DFT results

monoclinic Hf1 O4 Zr1 [Pc], tungsten substitutional on hafnium (W_Hf), μ_tot(q = +2) = 0 μB, μ_tot(q = +1) = 1 μB by DFT (r2SCAN) (remark: from an extrapolated curve; such barriers missed their lab check, and real ones can be far lower) → classical barrier for electron capture at charge state +2 (configuration-coordinate diagram) 0.47 eV
gas-phase reaction cyclo[C(CH3)(SiI3)CHCHCHCH] → cyclo[C(CH2)CHCHCHCH] + SiHI3 by ωB97M-V//PBE0-D3(BJ) (remark: not checked against measurements) → reaction enthalpy at 298 K 142.6 kJ/mol
gaseous NiH(SiHCl2)(PF3)3 by ωB97X-D3(BJ) → magnitude of the dipole moment 1.46 D
bare TiN(100), C atom (bonded to 3 H and Ga, and to Ti of the surface) of intact adsorbed GaMe3, coverage 0.86 per nm² by r²SCAN ΔSCF on r²SCAN+rVV10 geometries (remark: not checked against measurements; the hole is probably overscreened in this small cell) → C 1s binding energy shift with respect to C bound to 3 H and one Ga in gaseous trimethylgallium after addition of the adsorbate-free substrate's work function -2.26 eV, final-state (screening) part of the C 1s shift (relative to C bonded to 3 H and Ga in gaseous GaMe3, after adding the adsorbate-free surface's work function) -2.13 eV
gas-phase reaction GeH3Cl → GeH2Cl + H by a collision-limit estimate on ωB97M(2)//PBE0-D3(BJ) (remark: not checked against measurements) → log10 of an upper bound on the high-pressure rate constant in s⁻¹ at 200 °C -21.4, log10 of an upper bound on the high-pressure rate constant in s⁻¹ at 300 °C -14.7, log10 of an upper bound on the high-pressure rate constant in s⁻¹ at 400 °C -9.9
solid Ga(BH4)(Me)2, molecular lattice, space group P212121, primitive-cell Z = 4 by rev-vdW-DF2 (remark: this method missed its lab check on differences between like compounds) → ZPE correction to the sublimation energy -4.7 kJ/mol
gas-phase abstraction reaction of WCl6 with CH3 to give WCl5 and CH3Cl by CCSD(T)//ωB97X-D3(BJ) (remark: the same calculation in ωB97M-V missed its lab check on transition metals' reaction enthalpies; strong spin-orbit coupling is left out) → enthalpy of reaction at 298 K -135.9 kJ/mol
InGaZnO4 quenched into the amorphous state at 270 K ps⁻¹, O atom (bonded to 2 In and 1 Zn at 1.93 to 2.11 Å), melt-quench model no. 2, without defects by DFT (r2SCAN) (remark: such values missed their lab check; a learned potential made the glass) → C_Q (e²qQ/h) of ¹⁷O 5.47 MHz, EFG tensor asymmetry 0.31
α-cristobalite SiO2(101) with 4.9 single silanols per nm², reaction O-SiMe3* + MgCp2 → O-Mg(C5H5)* + Si(C5H5)Me3 (inhibitor's displacement; following O-H* + SiMe3(NMe2) → O-SiMe3* + HNMe2; the grafted Si is bonded to one O of the surface), 1.63 nm² cell by r²SCAN+rVV10 → zero-point energy correction to the activation energy from the adsorbed state -0.05 eV, ZPE correction to the apparent activation barrier, measured from the separated reactants -0.05 eV, ZPE(adsorbed state before reaction) − ZPE(separated reactants) -0.01 eV, ZPE correction to the reaction energy, separated reactants → separated products -0.01 eV
bare Si(001)-2×1 surface, reaction SiH2Cl2(g) → SiHCl2* + H* (dissociative adsorption) at the two atoms of one dimer (bare Ge and bare Ge), cell cross-section 2.36 nm² parallel to the surface by transition-state theory on HSE06-D3(BJ)//r²SCAN+rVV10 (remark: r2SCAN+rVV10 missed its lab check on barriers) → log10(rate/s⁻¹) per free site from the gas at 1 Torr, 400 °C 0.8, log10(rate/s⁻¹) per free site from the gas at 1 Torr, 600 °C 0.9, log10(rate/s⁻¹) per free site from the gas at 1 Torr, 800 °C 1.1, log10(rate/s⁻¹) per free site from the gas at 1 Torr, 1000 °C 1.2, log10[k(400 °C)/s⁻¹], starting from the adsorbed state 7.8, log10[k(600 °C)/s⁻¹], starting from the adsorbed state 8.7
orthorhombic Ni1 Si1 [Pnma], titanium substitutional on silicon (Ti_Si) by DFT (r2SCAN) → Bader charge on Ti 1.45 e, local magnetic moment on Ti 0.0 μ_B, defect relaxation volume 3.6 Å^3, minimum Ti-Ni distance 2.35 Å, minimum Ti-Si distance 2.72 Å
amorphous Si3N4 with surface densities of 4.3 NH2 and 4.3 NH per nm², reaction N-H* + WF6 → N-WF5* + HF, surface cell area 1.16 nm², p = 10 Pa by transition-state theory on rev-vdW-DF2//r²SCAN+rVV10 (remark: this method missed its lab check on sticking probabilities; its edge-sharing tetrahedra may be unusually reactive; one patch of a glass that a learned potential made; the adsorbed molecule has a nearly broken bond; the saddle may be that of another motion; the slab has a lower form) → activation energy for reaction out of the adsorbed state from the Arrhenius equation at 250 °C 0.66 eV, log10 of the rate constant from the adsorbed state in s⁻¹ at 250 °C 9.5
diffusion of the interstitial H along the Σ5 (310)[001] symmetric tilt grain boundary in CsCl-type NiAl by RPBE (remark: not checked against measurements) → activation energy for migration along [001] 0.23 eV, activation energy for migration along [1-30] 0.94 eV, lowest-direction migration energy relative to bulk -0.26 eV, migration barrier in the easiest direction minus the bulk's, plus the segregation energy -0.96 eV
tetragonal (P42/nmc) phase of Hf0.5Zr0.5O2 doped with Ba on 3.12% of cation sites, with 1.56% of the O sites vacant for charge compensation, lattice-matched to the polar phase's (001) plane under +2% biaxial strain, own minimum-energy orientation, cation disorder from a single Zr16Hf15BaO63 SQS by r²SCAN+rVV10 (remark: not checked against measurements; the tetragonal cell is distorted, and is tetragonal only on average) → shortest cell edge in the pseudocubic setting 5.082 Å, intermediate pseudocubic lattice constant 5.143 Å, longest pseudocubic axis 5.377 Å
cubic Al [Fm-3m], iridium on the aluminum sublattice at the γ_us configuration for (111) slip by 1/6[11-2] by DFT (r2SCAN) (remark: not checked against measurements) → E_seg at the site nearest the fault plane, negative for binding 0.042 eV, segregation energy at the lowest-energy site near the fault (negative = bound) -0.061 eV, Δγ per 1% of sites (dilute random solution estimate) 3.4 mJ/m²
cubic Al1 Co1 [Pm-3m], O bound to the Al vacancy, O neighbors: 1 Co + 4 Al, one Co relocated (Co site → Al site), incl. vacancy formation energy, μ(O) from H2O (reactant) and H2 (product), μ(Al) from elemental Al by PBEsol on rescaled r²SCAN geometries (remark: not checked against measurements; run without spin, though r2SCAN would give the crystal moments; run without spin, though it lies lower with spin) → E_sol (no ZPE) 3.71 eV, dissolution energy with r2SCAN zero-point correction 3.49 eV
an adlayer of CO on Ru(10-15), 1.35 nm² cell by rev-vdW-DF2 (remark: the surface itself rearranges) → work function at a coverage of 16.2 per nm² 6.45 eV, q_Bader per adsorbate (average, 16.2 nm⁻²) -0.31 e
the reaction SiF2I2* → SiFI2* + F* on Si-terminated tetragonal WSi2(112) by harmonic transition-state theory on r²SCAN+rVV10//rev-vdW-DF2 (remark: the same calculation in rev-vdW-DF2 missed its lab check on barriers; the surface itself rearranges; a lower path, on which other bonds change too, may exist) → log₁₀(k_−1/s⁻¹), reverse step, per site with θ = 1 for each reacting adsorbate, T = 300 °C -8.6
NO neutral loss (Mo(CO)2(NO)⁻ → Mo(CO)2⁻, gas phase) by ωB97M-V//ωB97X-D3(BJ) (remark: not checked against measurements; unsure, as CCSD(T) disagrees; the double hybrid and the other functionals disagree) → D(0 K) 2.93 eV
an isolated pair of neutral Ru and Ir atoms, lowest electronic state found, head-on collision, by centre-of-mass energy by scalar-relativistic LDA (remark: not checked against measurements) → closest-approach distance at 300 eV 0.954 Å, closest-approach distance at 1000 eV 0.728 Å, closest-approach distance at 3000 eV 0.535 Å
interstitial N2 in a-InGaZnO with In:Ga:Zn = 1:3:2, mean for sites next to voids, Fermi energy at the conduction band edge, with respect to gaseous N2 by hybrid DFT (HSE06) (remark: a learned potential made the glass; not checked against measurements; without dispersion) → charged-state formation energy (q = 0) 1.31 eV
bixbyite Y2O3, oxygen–oxygen defect pair (O_i–O_i), charge state 0 by DFT (r2SCAN) (remark: such values missed their lab check) → initial-state O 1s core-level binding energy shift relative to the pristine crystal for an atom 1.5 Å from the defect center 2.33 eV, oxygen 1s initial-state core-level shift (CLS) in binding energy with respect to the pristine crystal, for the one atom with the lower value among 2 inequivalent types 1.6 Å from the center of the defect 2.42 eV, initial-state ΔE_B(O 1s) w.r.t. perfect crystal (one atom at r = 1.6 Å from defect center, higher-valued of 2 site types at this r) 2.59 eV, initial-state O 1s core-level binding energy shift relative to the pristine crystal for an atom 2.2 Å from the defect center -0.22 eV, initial-state O 1s core-level binding energy shift relative to the pristine crystal for an atom 2.3 Å from the defect center 2.49 eV, initial-state O 1s core-level binding energy shift relative to the pristine crystal for an atom 3.2 Å from the defect center -0.13 eV
brookite TiO2 with 2 Zn for Ti and 2 O vacancies in 8 formula units, stress-free P21 structure, lowest-energy arrangement identified by r²SCAN+rVV10 (remark: not checked against measurements; the brookite cell's phonons weren't tested) → shortest crystallographic axis length 5.225 Å, second-largest lattice parameter 5.552 Å, longest lattice parameter 9.733 Å, V/f.u. 34.94 Å^3, maximum ionic displacement relative to the ideal sites 1.30 Å
disordered RuO2 layer on Ru(0001), with 3.8 OH per nm² (a model of ruthenium's native oxide), reaction pyridine → C5H4N* + H* (by C-H scission), cell footprint 1.57 nm² by r²SCAN+rVV10 (remark: this method missed its lab check on barriers; one patch of a glass that a learned potential made) → apparent activation energy relative to the separated reactants -0.08 eV